DFT results

Formula  Space group  Case  expt.  Functional  Remark  Result
B2NP  R3m, no. 160  +0.8% biaxial strain in the (11-20) plane  -  DFT-LDA  -  lowest Γ-point phonon frequency excluding acoustic modes (imaginary reported as negative) 302.1 cm^-1
HfTa2Nb2C5  P1, no. 1  Cm order  -  DFT (PBE)  -  mean density of states in a window of roughly ±0.4 eV centred on EF 0.314 states/eV per atom
TaTi2NiSi4  Pm  -  -  LAK  doubtful: it includes the strain energy of another functional's geometry  ΔHf -0.41 eV per atom
ordered Sc0.25In0.25Al0.5N  P2/m, no. 10  +2% biaxial strain in the (001) plane  -  PET-OMat-S (machine-learned potential)  -  average volume per atom 10.7 Å³/atom
HfTa3  P-6m2, no. 187  -  -  RPBE  -  average volume per atom 19.8 Å³/atom
Zn2SnO4  Pbam, no. 55  -0.5% biaxial strain in the (001) plane  unstrained Zn2SnO4 (spinel, Fd-3m): density 6.393 g/cm³ (X-ray density)  r2SCAN meta-GGA  -  a-axis lattice constant 5.172 angstrom; length of lattice vector b 9.544 angstrom; c-axis lattice parameter 3.273 angstrom; theoretical density 6.445 g/cm^3; average distance from each atom to its closest neighbor 1.953 angstrom; smallest first-neighbour distance of oxygen 1.931 angstrom
ordered Hf0.5Ti0.5GeSi  F222, no. 22  -1% uniaxial strain along [100]  -  DFT (PBEsol)  -  average volume per atom 15.5 Å³/atom
HfMnPb  P-62c, no. 190  -  -  DFT (PBE)  -  max. atomic spin moment ms 2.690 μB
Ba2BiTaO6  P21/c, no. 14  -  -  r2SCAN meta-GGA  -  ΔHf -2.68 eV per atom
Cd4S3Se  Cm  -3% biaxial strain in the (001) plane  -  Stillinger-Weber (force field)  -  average volume per atom 24.5 Å³/atom
GeSiN2O  Cm, no. 8  -1.5% biaxial strain in the (001) plane  -  DFT (PBE)  -  direction-averaged in-plane stress σip (positive for tension) -4.219 GPa
BiRuO3  R3c, no. 161  -  -  vdW-DF-C09  -  mean density of states in a window of roughly ±0.2 eV centred on EF 0.646 states/eV per atom